According to HSE06 hybrid DFT, Mg2CuAu4 (space group I4/mmm) has a lowest optical phonon at the zone centre (negative if imaginary) of 28.37 cm⁻¹.
According to HSE06 hybrid DFT, Zn3MnTe4 (space group P-42m, #111) (ε_biax = -1.6% in the (110) plane) has a volume of 29.3 Å³/atom.
At the HSE06 hybrid DFT level, ordered AlP0.2As0.6Sb0.2 (space group Imm2, #44) shows a calculated smallest direct gap of 1.813 eV.
According to DFT (PBEsol), VNbC (space group P4/nmm, #129) has a density of states within about 0.2 eV of the Fermi level of 0.429 states/eV per atom, a shear modulus (Hill average) of 156.1 GPa, a Young's modulus (Hill average) of 388.9 GPa, an elastic constant C11 of 463.4 GPa, an elastic constant C12 of 216.2 GPa and an elastic constant C13 of 126.7 GPa.
At the Stillinger-Weber (force field) level, ordered CdS0.25Se0.5Te0.25 (space group R3m, #160) shows a volume of 28.4 Å³/atom.
At the HSE06 hybrid DFT level, cubic antiperovskite Ca3GeO (space group Pm-3m, #221) (remark: without LO-TO splitting) shows a top optical phonon of 336 cm-1.
At the PET-OMat-S (machine-learned potential) level, ordered Ga0.5Al0.5N (space group R3m, #160) shows a lowest optical phonon at the zone centre (negative if imaginary) of 116.2 cm⁻¹.
Experiment gives LaYO3 (Pnma) a static permittivity of 29 (film, La2O3 and Y2O3 combined 1:1). According to r2SCAN meta-GGA, LaYO3 (space group P-6m2) has a static permittivity of 13.9.